DFT results

- Ni3ZnN [Pm-3m]: r2SCAN V/N 10.3 A^3/atom
- Ni2Al2Si [P-3m1]: r2SCAN ρ_calc 5.13 g/cm^3, decomposition energy ΔE_d (compound minus competing phases) 15 meV/atom, cohesive energy E_c 4.82 eV/atom, N(E_F) 0.24 per eV per atom
- nickel cadmium silicide Ni2Cd3Si [Fd-3m]: r2SCAN ρ_calc 8.84 g/cm^3, decomposition energy ΔE_d (compound minus competing phases) 84 meV/atom, cohesive energy E_c 3.04 eV/atom, N(E_F) 0.35 per eV per atom
- yttrium molybdenum oxide Y2Mo3O12 [C2/c], (021) surface plane: r2SCAN (remark: perhaps lowered by a distortion) surface energy 0.58 J/m^2
- Cs4NdH2S2 [P-3m1]: r²SCAN+U+rVV10 V/N 35.9 A^3/atom
- intermetallic CrCo2 [P63/mmc]: r2SCAN net spin moment 0.76 μ_B/atom
- Y2O(O2)2 [P1]: r²SCAN+rVV10 V/N 12.7 A^3/atom
- molybdenum selenide Mo7Se20 [P3]: r²SCAN+rVV10 formation energy from the elements -0.54 eV/atom
- Ca2Ir2Al [Immm]: r2SCAN bulk modulus B 99 GPa
- lead tin oxide PbSn2O4 [P42/mbc]: r2SCAN net spin moment 0.00 μ_B/atom
- Pb3Sc4O12 [R3]: r2SCAN calculated band gap E_g 1.62 eV
- Na2Al2Si2Te2Se5S [P1]: r²SCAN+rVV10 V/N 27.6 A^3/atom